DFT results

r²SCAN run on Heusler ScCu2Ga (Fm-3m) finished: net magnetic moment μ = 0.0 μB per atom
r²SCAN run on CeFe2Ge2 (I4/mmm) finished: largest atom-resolved magnetic moment = 2.83 μB, saturation magnetization = 0.82 T, magnitude of the spin polarization at the Fermi level = 13 %, energy advantage of parallel spin alignment over the best alternative arrangement = 28 meV per magnetic atom
PBEsol run on InP (thickness 1.06 µm, doping 1.5e16 cm⁻³) finished: mixing energy relative to the binary end members = 0.0 meV atom⁻¹
r²SCAN run on Pt2In3 (P-3m1) finished: volumetric mass density = 12.13 g/cm3, energy relative to competing phases = 14 meV atom⁻¹, cohesive energy = 4.31 eV per atom, density of states at the Fermi energy = 0.20 per eV per atom
PET-MAD, on structures that it relaxed and DFT didn't run on BaPtSi (P2_13), (110) surface plane (remark: on (110), nearest to Ba and Si) finished: H2 dissociation barrier starting from the gas-phase molecule, with energies and relaxed structures from a machine-learned interatomic potential = 0.33 eV, transition-state energy for H2 dissociation (MLIP energies and geometries) = 0.33 eV, co-adsorption energy of neighbouring H2 fragments from a machine-learning interatomic potential at its own optimised geometries = -0.20 eV
VASP (RPBE) run on (0001) surface of osmium strained by +1% and held at 25 °C under a pressure of 10 Pa finished: lowest second-layer exchange energy = 0.00 eV, activation energy of the reaction between O and H atoms = 1.51 eV, E_act for OH + H = 0.98 eV, log10(time to clean [s]) = 11.4
Our DFT code (PBE) run on Mo(100)|CaO|MnO at +1.5% strain finished: E_vac − E_F = 3.29 eV, ordering energy E_ord = 52.7 meV, thickness-integrated film stress = -2.31 N/m, interface separation work (W_sep) = 1.68 J m⁻²
PBE run on BaLa2Au3Ge3 (P-6m2), (0001) surface plane finished: specific surface energy = 0.7 J m⁻²